Simulation summary

SrB6 (Pm-3m), neutral Sr vacancy, 56-atom cell, B-rich
functional: r2SCAN
remark: doubtful
E_form: 2.14 eV